First-principles data

Formula, Symmetry, System, Functional, Remark, Result
oxygen vacancy (V_O) close to the interface between amorphous Hf0.5Zr0.5O2 and amorphous SiO2, -, "5.4 Å into the amorphous SiO2 from interface 1, total charge 0, reaction: Si-Si + H2 → Si-H + H-Si", r²SCAN, one path at one site in one model; not checked against measurements, forward activation energy 3.30 eV
h-BN, No. 194, "C_{N}-H_{i} associate, at the measured lattice, charge -1, spin 1/2, about C3v symmetry, nucleus: N with 3 B at 1.43 to 1.45 Å, 3.02 Å from the atom with the most spin, mean of 6 alike", DD-PBE0 on HSE06 geometries, this charge is never the stable one, ¹⁴N Fermi contact hyperfine constant -1.15 MHz; ¹⁴N anisotropic hyperfine constant b (A∥ = a + 2b) 0.10 MHz; CQ(¹⁴N) -0.31 MHz; ∫(ρ↑ − ρ↓) dV over the atom's Voronoi cell 0.000 electrons
CH3CH(CH2)N adsorbed on the Co/Si-terminated CoSi2(110) surface, -, -, rev-vdW-DF2, this method missed its lab check, "formation energy referenced to gas-phase CH4, NH3 and H2 1.66 eV"
Si, Fd-3m, "interstitial Be at the 90° Shockley partial, Burgers vector 1/6⟨112⟩, line along ⟨110⟩, glide plane (111), core structure: glide set, with the single-period reconstruction, one defect per 15.4 Å of line", HSE06 on r2SCAN geometries, "the same calculation in r2SCAN missed its lab check; the clean core has a lower form, which was corrected for", binding energy to the dislocation (positive = attractive) at a Fermi level 0.1 eV above the VBM 0.58 eV; binding energy to the dislocation (positive = attractive) at a Fermi level 0.98 eV above the VBM 1.32 eV
SiH2Cl2 adsorbed on As-S dimer-terminated GaAs(100)-(2×2), -, "molecular adsorption, coverage 0.78 nm⁻²", r2SCAN+rVV10, -, "surface deformation energy 0.00 eV; E(adsorbate in adsorbed geometry) − E(relaxed free adsorbate) 0.01 eV; interaction energy (E_int) of the distorted fragments, adsorbate and surface -0.54 eV; non-local van der Waals contribution to the adsorption energy -0.30 eV; ΔZPE of adsorption 0.02 eV; maximum harmonic frequency of the adsorbate 2296 cm⁻¹"
reaction Pt(CH3)3(Cp)* → Pt(CH3)2(Cp)* + CH3* on Si-terminated PtSi(011) (axes b < a < c) precovered with 17.7 Pt per nm², -, A = 1.58 nm², optB88-vdW//rev-vdW-DF2, "the same calculation in rev-vdW-DF2 missed its lab check on clean surfaces' barriers; the barrier may be far too high, as the path may not begin at the reactant's lowest pose", transition-state energy referenced to the vapor-phase reactant -1.05 eV
polar orthorhombic (Pca21) Hf0.5Zr0.5O2 with Ba on 6.25% of the cation sites and Nb on 12.5% of the cation sites, -, "zero stress, one Hf13Zr13Nb4Ba2O64 special quasirandom structure (SQS)", r²SCAN, -, "orientationally averaged static dielectric constant, clamped cell 28.2; clamped static relative permittivity along a (long axis) 24.3; static relative permittivity εr along the b axis at constant strain 31.2; ε33^S (static, polar axis c) 29.0"
reactant complex (RC) of the protolysis Ta(CH3)3(NH2)Cl(g) + NH3(g) → Ta(CH3)3(NH2)2(g) + HCl(g), -, singlet state, ωB97X-D3(BJ), -, d(Ta–Cl) for the bond broken by the reaction 2.44 Å; Ta-Cl Mayer bond order (bond broken by the reaction) 0.89; d(H–N) for the bond broken by the reaction 1.01 Å; H-N Mayer bond order (bond broken by the reaction) 0.96; d(Ta–N) for the bond formed by the reaction 2.37 Å; MBO(Ta–N) for the bond formed during the reaction 0.40
zinc-blende SiGe, F-43m, "Re on Si's site, an ordered alloy, in its lowest form at each charge", HSE, not checked against measurements, E(0/−) - E_VBM 0.44 eV; pressure coefficient of the energy separation from the VBM up to the (0/-1) level -3 meV/GPa; linear pressure coefficient of E_CBM − ε(0/-1) -14 meV/GPa
cyclo[CCHCHCHCH]* -> CHCHCHCHC* on Al/Ru-terminated RuAl(110), -, -, harmonic transition-state theory on RPBE//rev-vdW-DF2, -, log10 of the forward rate constant in s⁻¹ at 200 °C 6.0; log10 of the forward rate constant in s⁻¹ at 300 °C 7.3; log10 of the forward rate constant in s⁻¹ at 400 °C 8.1; log₁₀ of the backward rate constant kb (s⁻¹) at 300 °C 2.7
TiAlN2, No. 141, "point defect S_{i}, ground-state site, S source gas: S2", r2SCAN+rVV10 on rescaled r2SCAN geometries, "not checked against measurements; the small cell strains the interstitial, raising its energy", E_sol (no ZPE) 5.49 eV; energy of dissolution (r2SCAN ZPVE included) 5.55 eV
(101)-oriented alpha-cristobalite SiO2 with a silanol number of 4.9 OH/nm2 (all single silanols), -, "reaction O-InMe2* + N2O → O-InMe(OMe)* + N2 (oxidant's insertion; following O-H* + InMe3 → O-InMe2* + CH4; the grafted In is bonded to one O and one OH of the surface), simulation cell of area 1.63 nm²", RPBE//r2SCAN+rVV10, not checked against measurements, transition-state energy above the adsorbed reactants 2.00 eV; relative energy of the TS (separated reactants = 0) 2.15 eV; reverse activation energy relative to the adsorbed products 4.41 eV; overall energy barrier including desorption (largest rise from any state to a subsequent one) 2.15 eV